Task: estimate the r2SCAN meta-GGA result for LaAu4Ge (Cmcm).
Answer: ρλ along the worst axis 37.0 ×10⁻¹⁶ Ω m²

Q: What does r2SCAN meta-GGA give for Pd4 Pt1 Zn5 (P4/mmm, No. 123)?
A: The ρλ along the worst axis is 13.7 ×10⁻¹⁶ Ω m².

Task: estimate the r2SCAN meta-GGA result for Cu6 Ge1 Nb1 S8 (P6<sub>3</sub>mc, No. 186).
Answer: ρλ along the worst axis 56.5 ×10⁻¹⁶ Ω m²

Q: What does r2SCAN meta-GGA give for BaSr2Ga (P4/mmm)?
A: The ρλ along the worst axis is 708 ×10⁻¹⁶ Ω m².

Task: estimate the r2SCAN meta-GGA result for YMg3Rh8 (R3m).
Answer: ρλ along the worst axis 11.1 ×10⁻¹⁶ Ω m²

Q: What does r2SCAN meta-GGA give for Ba3Mg7In4 (C2/m)?
A: The ρλ along the worst axis is 37.9 ×10⁻¹⁶ Ω m².

Task: estimate the r2SCAN+rVV10 result for Au3SnBi3 (R-3).
Answer: ρλ along the worst axis 21.8 ×10⁻¹⁶ Ω m²

Q: What does r2SCAN meta-GGA give for AgGa5Bi (P4/mmm)?
A: The ρλ along the worst axis is 9.94 ×10⁻¹⁶ Ω m².

Task: estimate the r2SCAN meta-GGA result for Ge1 S3 Te2 Y6 (C2/m, No. 12).
Answer: ρλ along the worst axis 29.0 ×10⁻¹⁶ Ω m²

Q: What does r2SCAN meta-GGA give for Au3In2Ga (C2/c)?
A: The ρλ along the worst axis is 11.5 ×10⁻¹⁶ Ω m².

Task: estimate the r2SCAN meta-GGA result for C2 Tc1 U1 (Pnma, No. 62).
Answer: ρλ along the worst axis 31.6 ×10⁻¹⁶ Ω m² and transport spin polarization P<sub>t</sub> 11 %

Q: What does r2SCAN meta-GGA give for ordered In<sub>0.25</sub>Ga<sub>0.625</sub>Al<sub>0.125</sub> (P-1, No. 2)?
A: The ρλ along the worst axis is 11.2 ×10⁻¹⁶ Ω m².

Q: What does r2SCAN meta-GGA give for Fe7 Mn6 (R-3m, No. 166)?
A: The ρλ along the worst axis is 149 ×10⁻¹⁶ Ω m².

Task: estimate the r2SCAN meta-GGA result for Ir1 Y3 (Cmcm, No. 63).
Answer: ρλ along the worst axis 26.8 ×10⁻¹⁶ Ω m² and transport spin polarization P<sub>t</sub> 1 %

Q: What does r2SCAN meta-GGA give for SrAuZn (Pnma)?
A: The ρλ along the worst axis is 23.8 ×10⁻¹⁶ Ω m².

Q: What does r2SCAN meta-GGA give for Au5 Sn2 Sr2 (C2/m, No. 12)?
A: The ρλ along the worst axis is 26.6 ×10⁻¹⁶ Ω m².

Q: What does r2SCAN meta-GGA give for Au2 Ca1 Pd1 (P4/mmm, No. 123)?
A: The ρλ along the worst axis is 23.0 ×10⁻¹⁶ Ω m².

Q: What does r2SCAN meta-GGA give for In9 Sc2 Y1 (P4/mmm, No. 123)?
A: The ρλ along the worst axis is 12.7 ×10⁻¹⁶ Ω m².

Task: estimate the r2SCAN meta-GGA result for LaCoSi3 (I4mm).
Answer: ρλ along the worst axis 18.9 ×10⁻¹⁶ Ω m²

Task: estimate the r2SCAN meta-GGA result for Mo1 Nb12 Sn3 (Pmmm, No. 47).
Answer: ρλ along the worst axis 19.9 ×10⁻¹⁶ Ω m²

Task: estimate the r2SCAN meta-GGA result for ZrFePd6 (P4/mmm).
Answer: ρλ along the worst axis 32.7 ×10⁻¹⁶ Ω m² and transport spin polarization P<sub>t</sub> 42 %

Task: estimate the r2SCAN+rVV10 result for Al1 Ba2 Sb2 (Ibam, No. 72).
Answer: ρλ along the worst axis 39.4 ×10⁻¹⁶ Ω m²

Q: What does r2SCAN meta-GGA give for ordered Hf<sub>2</sub>In<sub>0.5</sub>Al<sub>0.5</sub> (C2/m, No. 12)?
A: The ρλ along the worst axis is 38.7 ×10⁻¹⁶ Ω m².

Q: What does r2SCAN meta-GGA give for Sr3IrZn3 (C2/m)?
A: The ρλ along the worst axis is 36.6 ×10⁻¹⁶ Ω m².